First-principles data

When Al_Y-N_O in C-type yttrium(III) oxide (charge 0, spin 1/2, on the Y site with 6 O at a mean 2.28 Å, about C1 symmetry, nucleus: Y with 5 O at 2.23 to 2.34 Å and 1 N at 2.46 Å, 2.46 Å from the atom with the most spin) is calculated with PBEsol on HSE06 geometries (remark: the isotropic part lacks core polarization), the isotropic ⁸⁹Y hyperfine coupling a is 5.65 MHz and the axial ⁸⁹Y hyperfine coupling b (A∥ = a + 2b) is -0.19 MHz.